TaAlB in Cmcm, (001) surface, 4.6 Å film; r2SCAN (remark: doubtful); density of states within about 0.2 eV of the Fermi energy 0.366 states/eV per atom
copper diarsenate in #15, nitrogen dopant on an oxygen site (NO) (site 1 of 4), 1 in 28; PBEsol (remark: not the ground state; doubtful); energy of substitution 3.5 eV
(11-20) CoCuSn2 surface in #187, 6.0 Å film; HSE06 (remark: doubtful: it includes the strain energy of another functional's geometry); surface formation energy 0.6 J/m²
MgCd3S3Se in #8, neutral vacancy on the sulfur sublattice (VS) (next to 4 Cd), 48-atom cell; sX-LDA; calculated widest DOS gap near the Fermi level E_F 2.174 eV; calculated energy of the lowest unoccupied state relative to the highest occupied state 2.174 eV
FeGa in #166, tin dopant on a gallium site (SnGa) (site 1 of 3), 1 in 13; PBEsol; lattice parameter along the a axis 12.32 Å; unit-cell parameter c 7.636 Å; ⟨d_NN⟩ (dopant site, 12-fold coordination) 2.592 Å; relative change in mean atomic volume 2.265 %
SrMg2P2O8 in #147; r2SCAN; ΔH_f -2.9 eV/atom
La3Ru2Sn7 in #10, neutral interstitial lanthanum (La_i), 24-atom cell, from the pure elements; r2SCAN (remark: doubtful: it includes the strain energy of another functional's geometry); E_form 3.0 eV
(100) LuFe2Si2 surface in #139, 5.8 Å film; PBEsol; surface formation energy 2.7 J/m²
MgTi4S8 in R-3m; HSE06; density of states within about 0.4 eV of the Fermi energy 0.337 states/eV per atom
(100) CdHg2STe2 surface in #44, 4.5 Å film; rev-vdW-DF2 (remark: doubtful: it includes the strain energy of another functional's geometry); surface formation energy 0.3 J/m²
NiAgCu2Al6 in P3m1, (11-20) surface, 4.1 Å film; HSE06; calculated band gap E_g 0.0 eV
Sc5Ag4Zn in #123; PET-OMAD-S (machine-learned potential); C44 52.30 GPa; ν_H 0.323; longitudinal wave velocity of the polycrystalline aggregate 4.510 km s⁻¹; aggregate shear-wave velocity V_S 2.308 km s⁻¹; θ_D^el 288.3 K